Crystal	Case	Method	Remark	Result
a-In-Zn-O (cation ratio In:Zn = 1:3)	Zn atom (bonded to 4 O; 2.08 Å from the defect) at an O vacancy with one H 3.5 Å away (charge -1; as H on metal; the missing O was bonded to 1 In and 3 Zn; the metals nearest to the vacant site are Zn at 1.5 Å, Zn at 2.0 Å, Zn at 2.1 Å, In at 2.1 Å and In at 3.5 Å)	DFT (r2SCAN)	such values missed their lab check; a learned potential made the glass; it may ionize in a larger cell; metals trap two of the electrons, and in HSE06 such forms are almost never as stable as charge +1; the sign means little, as η is near 1	zinc-67 quadrupolar coupling C_Q -29.6 MHz; quadrupole asymmetry parameter η 0.91
amorphous mixed oxide of indium, gallium and zinc in the atomic proportions 2:1:3	Zn atom (neighbours O at 1.98, 1.99 and 2.00 Å; H at 1.61 Å; nearest metal Zn at 2.71 Å; 1.61 Å from the defect) at interstitial H (charge -1; as H on metal; nearest metals Zn at 1.6 Å, In at 1.9 Å, In at 3.1 Å, In at 3.3 Å and Zn at 3.5 Å)	DFT (r2SCAN)	such values missed their lab check; a learned potential made the glass; usually not the lowest form at this charge	zinc-67 quadrupolar coupling C_Q -11.9 MHz; quadrupole asymmetry parameter η 0.64
amorphous mixed oxide of indium, gallium and zinc in the atomic proportions 2:3:1	Zn atom (bonded to 4 O; 3.71 Å from the defect) at an O vacancy with one H 2.0 Å away (charge -1; as H on metal; the missing O was bonded to 1 In and 2 Ga; the metals nearest to the vacant site are In at 1.5 Å, Ga at 2.0 Å, Ga at 2.6 Å, Zn at 3.3 Å and Ga at 3.4 Å)	LAK on r2SCAN geometries	such values missed their lab check; a learned potential made the glass; it may ionize in a larger cell; metals trap two of the electrons, and in HSE06 such forms are almost never as stable as charge +1	zinc-67 quadrupolar coupling C_Q 19.7 MHz
a-In-Zn-O (cation ratio In:Zn = 1:2)	Zn atom (bonded to 4 O; 3.94 Å from the defect) at an O vacancy (charge 0; the missing O was bonded to 1 In and 3 Zn; nearest metals Zn at 1.5 Å, Zn at 1.7 Å, Zn at 1.8 Å, In at 2.8 Å and In at 2.9 Å)	HSE06 on r2SCAN geometries	such values missed their lab check; a learned potential made the glass	zinc-67 quadrupolar coupling C_Q 23.0 MHz